Formula, Symmetry, System, Method, Result
SnLa2O2, #139, -, r2SCAN+rVV10, V/N 24 Å^3/atom
RuIr2, P-3m1, (01-11) surface, r2SCAN, workfunction 5.4 eV